When CrN (Fm-3m) is measured, the formation enthalpy is -117.15 kJ/mol (single crystal, 298.15 K, equilibrium nitrogen pressures). Within r2SCAN+rVV10, rock-salt CrN (Fm-3m) is found to have a ΔHf of -0.9 eV per atom. cubic Hf3TaC4 (Pm-3m, #221) was studied in r²SCAN, where its ΔHf equals -1.0 eV per atom. triclinic CaMn2Si4O12 (P-1, #2) was studied in r2SCAN+U+rVV10, where its ΔHf equals -2.8 eV per atom. Within r2SCAN+U, zircon-type TiSiO4 is found to have a ΔHf of -3.1 eV per atom. CsSi (I41/acd) was studied in r2SCAN+rVV10, where its ΔHf equals -0.2 eV per atom. trigonal B3C2N5 (P3m1, #156) was studied in r2SCAN+rVV10, where its ΔHf equals -0.5 eV per atom. rhombohedral K2La2Zn13 (R-3m, #166) was studied in r2SCAN+rVV10, where its ΔHf equals -0.2 eV per atom. monoclinic TaSbO4 (Cc, #9) was studied in r²SCAN, where its ΔHf equals -2.4 eV per atom. tetragonal Al2WO6 (P4_2/mnm, #136) was studied in r²SCAN, where its ΔHf equals -2.9 eV per atom. Within r²SCAN, PdTi8Ge4Te8 (R-3m) is found to have a ΔHf of -0.7 eV per atom. Ruddlesden-Popper Ba2PbO4 was studied in HSE, where its ΔHf equals -2.0 eV per atom. orthorhombic MgAlBO4 (Pnma, #62) was studied in r2SCAN+rVV10, where its ΔHf equals -3.1 eV per atom. C14 Laves phase ThTc2 was studied in r²SCAN, where its ΔHf equals -0.1 eV per atom. Within r²SCAN, rhombohedral HfV2C2 (R-3m, #166) is found to have a ΔHf of -0.6 eV per atom. Within r²SCAN, tetragonal Ti2GeSi2Te (P4mm, #99) is found to have a ΔHf of -0.5 eV per atom. Within r²SCAN, CuAu5 (Imm2) is found to have a ΔHf of 0.0 eV per atom. Within HSE, CuAlO2 (I-4m2) is found to have a ΔHf of -2.1 eV per atom. When Mg3As2 (phase not stated) is measured, the formation enthalpy is -88.8 kcal/mol, or -0.77 eV/atom (298 K). Within r²SCAN, β-Mg3As2 is found to have a ΔHf of -0.8 eV per atom. Within r2SCAN+rVV10, triclinic Li6Nb5WOF35 (P1, #1) is found to have a ΔHf of -3.3 eV per atom. RbHf4N5 (R-3m) was studied in r²SCAN, where its ΔHf equals -1.7 eV per atom. Within HSE, hexagonal LiBi3SiO7 (P6_3, #173) is found to have a ΔHf of -1.7 eV per atom. orthorhombic SrIrGa4 (Pmma, #51) was studied in r²SCAN, where its ΔHf equals -0.5 eV per atom. Within r²SCAN, tetragonal HfZrCu2Sn8Sb4 (I4/mmm, #139) is found to have a ΔHf of 0.0 eV per atom. Within optB88-vdW, trigonal BaMgBiI (P-3m1, #164) is found to have a ΔHf of -1.1 eV per atom.